formula, system, functional, remark, ΔE_ads (negative means binding) [eV]
"Sb(SiMe3)3 adsorbed on hydroxylated α-Al2O3(0001), with 15.3 bridging OH per nm²", "coverage 0.73 per nm², intact", ωB97M-V//r2SCAN+rVV10, not checked against measurements, -1.06
EtOH adsorbed on amorphous HfO2 with 6.7 OH per nm², "coverage 0.84 per nm², intact", RPBE-D3//r2SCAN+rVV10, "not checked against measurements; one small patch, and a learned potential made the glass", -0.94
(3-aminopropyl)triethoxysilane adsorbed on β-Si3N4(0001) with 6.0 NH2 and 6.0 NH per nm², "coverage 0.67 per nm², intact", rev-vdW-DF2//r2SCAN+rVV10, not checked against measurements, -0.84
"HfCl4 adsorbed on GaN(0001), with three Cl for every four top Ga atoms", "coverage 0.95 per nm², intact", ωB97M-V//r2SCAN+rVV10, not checked against measurements; the slab has an unscreened polarization field; a bond of the surface opens, -0.62